Calculated properties

At the r²SCAN+rVV10//rev-vdW-DF2 level, the reaction HN(CH3)2* → CH3NHCH2* + H* on Ru(0001) (remark: the same calculation in rev-vdW-DF2 missed its lab check) shows a reaction barrier measured from the adsorbed reactant of 0.65 eV and a transition-state energy relative to the gas-phase reactant of -0.96 eV.
According to optB88-vdW//rev-vdW-DF2, the reaction (CH3)3CN* → CH3C(CH2)(CH3)N* + H* on Mo(111) (remark: the same calculation in rev-vdW-DF2 missed its lab check) has a reaction barrier measured from the adsorbed reactant of 0.73 eV.